Fe on Ga's site next to a vacancy of N in wurtzite GaN (P63mc) (charge +1, spin 5/2, about Cs symmetry, nucleus: Ga with 3 N at 1.93 to 1.94 Å, 3.21 Å from the atom with the most spin, mean of 2 alike) was studied in DD-PBE0 on HSE06 geometries, where its e²qQ/h for ⁶⁹Ga equals 49.0 MHz and its spin density integrated over the atom's Voronoi cell equals 0.046 electrons.